{"formula": "gaseous SiCl2(NCO)", "case": "name: dichloro(isocyanato)silicon", "xc": "ωB97X-D3(BJ)", "Si-Cl distance (center to ligand) [Å]": 2.040, "Si-N distance [Å]": 1.702, "Cl-Si-Cl angle [degrees]": 109, "smallest Cl-Si-N angle [degrees]": 108, "largest Cl-Si-N angle [degrees]": 109}
{"formula": "the reactant complex of the gas-phase protolysis SiHCl3 + HN(CH3)2 → SiHCl2N(CH3)2 + HCl", "case": "singlet", "xc": "ωB97X-D3(BJ)", "Si-Cl distance (bond that the reaction breaks) [Å]": 2.07, "Si-Cl Mayer bond order (bond that the reaction breaks)": 1.09, "H-N distance (bond that the reaction breaks) [Å]": 1.02, "H-N Mayer bond order (bond that the reaction breaks)": 0.94, "Si-N distance (bond that the reaction forms) [Å]": 2.17, "Si-N Mayer bond order (bond that the reaction forms)": 0.49}
{"formula": "gas-phase reaction of Ir(CH2CHCH2)(CO)3 with SiH2Cl2 giving the oxidative-addition product Ir(CH2CHCH2)(SiH2Cl)Cl(CO)3", "xc": "ωB97X-D3(BJ)", "Si-Cl distance (broken bond, in the product) [Å]": 3.00, "Si-Cl Mayer bond order (broken bond, in the product)": 0.13, "Ir-Si distance (new bond in the product) [Å]": 2.38, "Ir-Si Mayer bond order (new bond in the product)": 0.73, "Ir-Cl distance (new bond in the product) [Å]": 2.38, "Ir-Cl Mayer bond order (new bond in the product)": 0.71}
{"formula": "transition state for SiCl(CH3)3 + SiH(OSiH3)3 → SiH(CH3)3 + SiCl(OSiH3)3 in the gas phase", "case": "singlet path; second reactant: a molecular model of a hydride; surface modeled: silica", "xc": "ωB97X-D3(BJ)", "Si-Cl distance (forming bond) [Å]": 2.71, "Si-Cl Mayer bond order (forming bond)": 0.33}
{"formula": "precursor complex for gas-phase conversion of MoCl5 and Si(NH2)(OSiH3)3 into Mo(NH2)Cl4 and SiCl(OSiH3)3", "case": "doublet; second reactant: a molecular model of an amino group on oxide; surface modeled: silicon oxynitride", "xc": "ωB97X-D3(BJ)", "Si-Cl distance (bond that the reaction forms) [Å]": 3.39, "Si-Cl Mayer bond order (bond that the reaction forms)": 0.07}
{"formula": "reactant complex of the gas-phase ligand exchange Ni(tmeda)Cl2 + Si2H6 → NiH(tmeda)Cl + SiH3SiH2Cl", "case": "triplet; tmeda: tetramethylethylenediamine", "xc": "ωB97X-V", "Si-Cl distance (bond that the reaction forms) [Å]": 3.50, "Si-Cl Mayer bond order (bond that the reaction forms)": 0.03}
{"formula": "transition state of the gas-phase oxidative addition Rh(acac)(CO) + SiH2Cl2 → Rh(SiH2Cl)(acac)Cl(CO)", "case": "singlet path, step 2 of 2; acac: acetylacetonate", "xc": "ωB97X-D3(BJ)", "Si-Cl distance (bond that the reaction breaks) [Å]": 2.20, "Si-Cl Mayer bond order (bond that the reaction breaks)": 0.78, "Rh-Si distance (bond that the reaction forms) [Å]": 2.46, "Rh-Si Mayer bond order (bond that the reaction forms)": 0.61, "Rh-Cl distance (bond that the reaction forms) [Å]": 2.35, "Rh-Cl Mayer bond order (bond that the reaction forms)": 0.60}
{"formula": "transition state for SiCl(CH3)3 + Si(CH3)(OSiH3)3 → Si(CH3)4 + SiCl(OSiH3)3 in the gas phase", "case": "singlet path, step 2 of 2; second reactant: a molecular model of a methyl; surface modeled: a low-k organosilicate", "xc": "ωB97X-D3(BJ)", "remark": "another of the model's groups binds in the highest saddle, which may lie too low", "Si-Cl distance (bond that the reaction breaks) [Å]": 3.84, "Si-Cl Mayer bond order (bond that the reaction breaks)": 0.02, "Si-C distance (bond that the reaction breaks) [Å]": 2.23, "Si-C Mayer bond order (bond that the reaction breaks)": 0.51, "Si-C distance (bond that the reaction forms) [Å]": 1.92, "Si-C Mayer bond order (bond that the reaction forms)": 0.93}
{"formula": "transition state of the gas-phase oxidative addition Mo(CH2CHCH2)Cp(CO) + SiH2Cl2 → Mo(CH2CHCH2)(SiH2Cl)CpCl(CO)", "case": "on the singlet surface", "xc": "ωB97X-D3(BJ)", "Si-Cl distance (breaking bond) [Å]": 2.13, "Si-Cl Mayer bond order (breaking bond)": 0.90, "Mo-Si distance (forming bond) [Å]": 3.02, "Mo-Si Mayer bond order (forming bond)": 0.24, "Mo-Cl distance (forming bond) [Å]": 2.55, "Mo-Cl Mayer bond order (forming bond)": 0.47}
{"formula": "gaseous SiCl2(SMe)⁺", "case": "singlet, cation of: dichloro(methanethiolato)silicon", "xc": "ωB97X-D3(BJ)", "Si-Cl distance (center to ligand) [Å]": 1.961, "Si-S distance [Å]": 2.012, "Cl-Si-Cl angle [degrees]": 118, "smallest Cl-Si-S angle [degrees]": 119, "largest Cl-Si-S angle [degrees]": 123}
{"formula": "transition structure for RhH(SiH2Cl)Cl(CO)3 formation from RhH(CO)3 and SiH2Cl2 by gas-phase oxidative addition", "case": "on the singlet surface", "xc": "ωB97X-D3(BJ)", "Si-Cl distance (breaking bond) [Å]": 2.20, "Si-Cl Mayer bond order (breaking bond)": 0.81, "Rh-Si distance (forming bond) [Å]": 2.62, "Rh-Si Mayer bond order (forming bond)": 0.41, "Rh-Cl distance (forming bond) [Å]": 2.46, "Rh-Cl Mayer bond order (forming bond)": 0.45}
{"formula": "SiCl(CH3)3 + AlH3 → SiH(CH3)3 + AlH2Cl (gas-phase ligand exchange)", "xc": "ωB97X-D3(BJ)", "Si-Cl distance (reacting bond in the first reactant) [Å]": 2.08, "Si-Cl Mayer bond order (reacting bond in the first reactant)": 1.09, "Hirshfeld charge on the Si in the first reactant [e]": 0.39, "Al-H distance (reacting bond in the second reactant) [Å]": 1.59, "Al-H Mayer bond order (reacting bond in the second reactant)": 0.95, "Hirshfeld charge on the Al in the second reactant [e]": 0.49}
{"formula": "gas-phase ligand-exchange TS for MoCl4 + SiH2Cl2 → MoHCl3 + SiHCl3", "case": "via the spin-triplet route", "xc": "ωB97X-V", "Si-Cl distance (forming bond) [Å]": 2.37, "Si-Cl Mayer bond order (forming bond)": 0.66}
{"formula": "transition state for the gas-phase silylation reaction CuCl + Si2Cl6 → Cu(SiCl3) + SiCl4", "case": "on the singlet surface", "xc": "ωB97X-D3(BJ)", "Si-Cl distance (forming bond) [Å]": 2.58, "Si-Cl Mayer bond order (forming bond)": 0.39}
{"formula": "the gas-phase reaction SiCl(CH3)3 + Si(OH)(OSiH3)3 → Si(CH3)3(OSi(OSiH3)3) + HCl", "case": "second reactant: a molecular model of a lone silanol; surface modeled: silica", "xc": "ωB97X-D3(BJ)", "Si-Cl distance (reacting bond in the first reactant) [Å]": 2.08, "Si-Cl Mayer bond order (reacting bond in the first reactant)": 1.09, "Hirshfeld charge on the Si in the first reactant [e]": 0.39, "H-O distance (reacting bond in the second reactant) [Å]": 0.96, "H-O Mayer bond order (reacting bond in the second reactant)": 0.93}
{"formula": "the gas-phase reaction SiCl3(CH2CH2CH3) + Si(NH2)(OSiH3)3 → SiCl2(NH2)(CH2CH2CH3) + SiCl(OSiH3)3", "case": "second reactant: a molecular model of an amino group on oxide; surface modeled: silicon oxynitride", "xc": "ωB97X-D3(BJ)", "Si-Cl distance (reacting bond in the first reactant) [Å]": 2.04, "Si-Cl Mayer bond order (reacting bond in the first reactant)": 1.20, "Hirshfeld charge on the Si in the first reactant [e]": 0.36, "Si-N distance (reacting bond in the second reactant) [Å]": 1.70, "Si-N Mayer bond order (reacting bond in the second reactant)": 1.31, "Hirshfeld charge on the Si at the reaction site in the second reactant [e]": 0.58}